First-principles data

1. silver copper fluoride AgCuF6 in R-3, (10-10) surface, 4.5 Å film: HSE magnetization M 0.00 μ_B/atom